First-principles data

compound & symmetry & method & remark & magnetization M [μB per atom] \\
\hline
monoclinic Cu1 K1 Se2 Te2 & P2₁, monoclinic & DFT-r2SCAN & - & 0.00 \\
LiSrAsO4 & P63 & DFT-r2SCAN & - & 0.00 \\
trigonal Au1 Pt2 Sb2 Sc3 Sn1 & P3m1, trigonal & DFT-r2SCAN & - & 0.00 \\
orthorhombic Bi1 O5 Ti1 Y1 & Pnma, orthorhombic & HSE06+D3 & - & 0.00 \\
CdBeTe2 & P-4m2 & DFT-r2SCAN & - & 0.00 \\
tetragonal Al9 Sc2 Y1 & P4/mmm, tetragonal & DFT-r2SCAN & - & 0.00 \\
hexagonal Al1 N1 & P6cc, hexagonal & HSEsol & - & 0.00 \\
tetragonal Hf1 Te2 Ti5 & P4̄m2, tetragonal & r²SCAN+rVV10 & the magnetic order is undecided & 0.00 \\
Li4RuH6 & R-3c & r²SCAN+rVV10 & - & 0.00 \\
orthorhombic Na1 O6 Pt3 & Cmmm, orthorhombic & DFT-PBEsol & - & 0.00 \\
orthorhombic C1 S2 Ta1 Ti1 & Pnma, orthorhombic & DFT-r2SCAN & - & 0.00 \\
tetragonal Al1 Ga1 Ge1 Si1 Tc2 & P4mm, tetragonal & HSEsol & - & 0.00 \\
delafossite AgFeO₂ & R3̄m, rhombohedral & r²SCAN+U & - & 0.00 \\
tetragonal Al4 Fe17 Ga4 V7 & I4/mmm, tetragonal & DFT-r2SCAN & the magnetic order is undecided & 0.06 \\
As4S3 & P63mc & r²SCAN+rVV10 & - & 0.00 \\
orthorhombic Ba1 Hf2 S6 Sn1 & Pmn2₁, orthorhombic & HSEsol & - & 0.00 \\